Calculated properties

| formula | case | method | remark | result |
|---|---|---|---|---|
| amorphous form of Ga₂O₃ | O atom (bonded to 3 Ga; 3.56 Å from the defect) (the higher in coupling of 2 such) at an O vacancy holding two H (charge 0; as two H on metals; the missing O was bonded to 3 Ga; nearest metals Ga at 1.8 Å, Ga at 1.8 Å, Ga at 2.5 Å, Ga at 3.1 Å and Ga at 3.5 Å) | r2SCAN | such values missed their lab check; a learned potential made the glass | quadrupole coupling C_Q of ¹⁷O 5.96 MHz; field-gradient asymmetry η 0.09 |
| amorphous form of InGaZnO₄ | O atom (bonded to 1 In and 2 Ga; 3.42 Å from the defect) at interstitial H (charge +1; as a hydroxyl; nearest metals Ga at 2.5 Å, In at 2.6 Å, In at 2.8 Å, Zn at 2.8 Å and Ga at 2.8 Å) | LAK on r2SCAN geometries | such values missed their lab check; a learned potential made the glass; the sign means little, as η is near 1 | quadrupole coupling C_Q of ¹⁷O -3.57 MHz |
| amorphous mixed oxide of indium, gallium and zinc in the atomic proportions 5:1:3 | O atom (bonded to 2 In and 2 Zn; 3.04 Å from the defect) at an O vacancy (charge +2; the missing O was bonded to 3 In; nearest metals In at 2.3 Å, In at 2.6 Å, In at 2.6 Å, Zn at 2.9 Å and In at 2.9 Å) | r2SCAN | such values missed their lab check; a learned potential made the glass | quadrupole coupling C_Q of ¹⁷O 3.34 MHz; field-gradient asymmetry η 0.35 |
| a-InGaO (In:Ga = 1:2) | O atom (bonded to 2 In and 1 Ga at 1.82 to 2.15 Å) (the lower in coupling of 2 such), pristine structure from quench run 2 | LAK on r2SCAN geometries | such values missed their lab check; a learned potential made the glass | quadrupole coupling C_Q of ¹⁷O 3.63 MHz |
| amorphous mixed oxide of indium, gallium and zinc in the atomic proportions 1:1:2 | O atom (bonded to 1 In, 1 Ga and 1 Zn; 3.51 Å from the defect) at interstitial H (charge +1; as a hydroxyl; nearest metals Ga at 2.4 Å, Ga at 2.6 Å, In at 2.8 Å, Zn at 3.1 Å and In at 3.3 Å) | HSE06 on r2SCAN geometries | such values missed their lab check; a learned potential made the glass | quadrupole coupling C_Q of ¹⁷O 5.91 MHz |
| amorphous mixed oxide of indium, gallium and zinc in the atomic proportions 1:1:4 | O atom (neighbours Zn at 2.01 Å (which has 4 O), Zn at 2.02 Å (4 O), Zn at 2.05 Å (4 O), Zn at 2.07 Å (4 O); 1.93 Å from the defect) at an O vacancy (charge +2; the missing O was bonded to 4 Zn; nearest metals Zn at 2.0 Å, Zn at 2.1 Å, Zn at 2.2 Å, Zn at 2.8 Å and Zn at 3.3 Å) | r2SCAN | such values missed their lab check; a learned potential made the glass | quadrupole coupling C_Q of ¹⁷O 1.19 MHz; field-gradient asymmetry η 0.57 |
| amorphous mixed oxide of indium, gallium and zinc in the atomic proportions 4:2:3 | O atom (bonded to 1 In, 1 Ga and 1 Zn; 3.31 Å from the defect) at an O vacancy holding one H (charge +1; as H on metal; the missing O was bonded to 2 In and 1 Ga; nearest metals Ga at 1.7 Å, In at 2.2 Å, In at 2.3 Å, Zn at 2.7 Å and Zn at 3.5 Å) | LAK on r2SCAN geometries | such values missed their lab check; a learned potential made the glass | quadrupole coupling C_Q of ¹⁷O 5.84 MHz |
| a-InGaO (In:Ga = 1:1) | O atom (bonded to 1 In and 2 Ga; 2.70 Å from the defect) at interstitial H (charge -1; as H on metal; nearest metals Ga at 1.8 Å, In at 2.0 Å, In at 2.7 Å, In at 3.1 Å and In at 3.4 Å) | HSE06 on r2SCAN geometries | such values missed their lab check; a learned potential made the glass; usually not the lowest form at this charge; includes a lasting rearrangement of the glass | quadrupole coupling C_Q of ¹⁷O 5.45 MHz |